* cubic ordered In0.25Al0.75As (P-43m), Cd(In), ordered structure, atoms exchanged with the bulk elements: r2SCAN with HSE06 band edges (remark: not checked against measurements) ΔH_f (E_F = E_VBM + E_g/2) 0.59 eV, stable charge state q at midgap E_F -1 e
* CH3C(CH2)CH3(ads) → CH3C(CH2)CH2(ads) + H(ads) on Al/Cu-terminated θ-CuAl2(101): r2SCAN+rVV10//rev-vdW-DF2 (remark: the same calculation in rev-vdW-DF2 missed its lab check) activation energy from the adsorbed reactant 0.56 eV, apparent activation energy relative to the gas-phase reactant -0.01 eV
* Rh(acac)(cod) adsorbed on Rh(211), acac: acetylacetonate, cod: 1,5-cyclooctadiene: detailed balance with unit sticking on r2SCAN+rVV10//rev-vdW-DF2 (remark: the same calculation in rev-vdW-DF2 missed its lab check on binding energies; the slab's lower magnetic state isn't used) log10 k_des(200 °C) in s⁻¹ -26.8, log10 k_des(300 °C) in s⁻¹ -18.8, log10 k_des(400 °C) in s⁻¹ -13.2
* BN (F-43m), Ni on B's site, net spin 2 μB at charge +1 and 3 μB at charge 0: DD-r2SCAN + one-dimensional multiphonon theory with HSE06 coupling (remark: from an extrapolated curve; such values missed their lab check badly, and real capture can be far faster) hole capture cross section by direct multiphonon emission at 300 K for the defect in charge state 0 1.3e-14 cm²
* dissociation of adsorbed Al(CH2CHCH2)(CH3)2 into adsorbed Al(CH3)2 and CH2CHCH2 on the Al-terminated NiAl(100) surface: optB88-vdW//rev-vdW-DF2 (remark: the same calculation in rev-vdW-DF2 missed its lab check; no saddle was found on the path; further bonds break past the saddle) energy barrier of the proposed pathway from the adsorbed reactant 0.16 eV, highest energy on the proposed pathway, relative to the vapour-phase reactant -2.59 eV
* gaseous FeBr(CO)3, name: bromotricarbonyliron: binary-encounter-Bethe (BEB) theory on G0W0 levels//ωB97X-D3(BJ) (remark: not checked against measurements; a ground state's spin is unsure) Maxwell-averaged electron ionisation rate coefficient ⟨σv⟩ at T_e = 2 eV 5.5e-16 m³/s, Maxwell-averaged electron ionisation rate coefficient ⟨σv⟩ at T_e = 3 eV 3.7e-15 m³/s, Maxwell-averaged electron ionisation rate coefficient ⟨σv⟩ at T_e = 5 eV 2.1e-14 m³/s, Maxwell-averaged electron ionisation rate coefficient ⟨σv⟩ at T_e = 10 eV 1.1e-13 m³/s
* β-silicon nitride, Re(Si), charge 0, spin 1/2, about Cs symmetry, nucleus: N with 2 Si at 1.69 to 1.71 Å and 1 Re at 1.92 Å, 1.92 Å from the atom with the most spin, mean of 2 alike: r2SCAN on HSE06 geometries ¹⁴N NQCC -1.40 MHz, N↑ − N↓ in the atom's Voronoi cell 0.098 electrons
* HF-mediated Si–O bond hydrolysis in SiF3–OSi(OH)3 (SiO2 cluster model) in water, associative pathway, 3 additional explicit waters, etchant concentration 1 mol/L: LC-ωPBE-D3(BJ)/SMD//B3LYP-D4 (remark: this method missed its lab check; the change with temperature is unreliable; another of the molecules may react from a side branch more easily) log10 k (Eyring, per bond, k in s⁻¹, 80 °C, 1 M etchant) 5.1
* zinc-blende GaP (F-43m), Te on P's site next to a vacancy of Ga, charge -1, spin 1/2, about Cs symmetry, nucleus: Te with 3 Ga at 2.60 to 2.63 Å, part of the defect, 3.59 Å from the atom with the most spin: r2SCAN on HSE06 geometries N↑ − N↓ in the atom's Voronoi cell 0.013 electrons
* amorphous gallium-zinc oxide (1:5 Ga:Zn), O atom (bonded to 4 Zn; 3.09 Å from the defect) at interstitial H (charge -1; as a hydroxyl; nearest metals Zn at 2.2 Å, Zn at 2.4 Å, Zn at 2.4 Å, Zn at 2.4 Å and Zn at 2.8 Å): HSE06 on r2SCAN geometries (remark: such values missed their lab check; a learned potential made the glass; it may ionize in a larger cell; metals trap two of the electrons, and in HSE06 such forms are almost never as stable as charge +1; includes a lasting rearrangement of the glass) ¹⁷O quadrupolar coupling constant C_Q 1.07 MHz
* N_O-F complex near the a-Al2O3/a-InGaZnO4 interface, 2.5 Å into the a-InGaZnO4 from interface 1: HISS (remark: one site in one model; includes a wider rearrangement of the stack; an unsure charge correction; not checked against measurements) E_bind of F (isolated-atom reference, positive = stable against loss of the atom), same charge +4 with and without the atom 3.83 eV
* aminated monoclinic HfO2(001), with 3.8 bridging NH2 and 3.8 bridging OH per nm², band of the rock of CH3 bonded to Si (the highest in wavenumber of 3 such; 3 modes per cell) at the reacting site after the step N-H* + SiMe3(NMe2) → N-SiMe3* + HNMe2, 1.1 nm² cell: PBEsol (remark: not checked against measurements; the product may have lower forms) infrared intensity per cell for polarization perpendicular to the surface 130 km/mol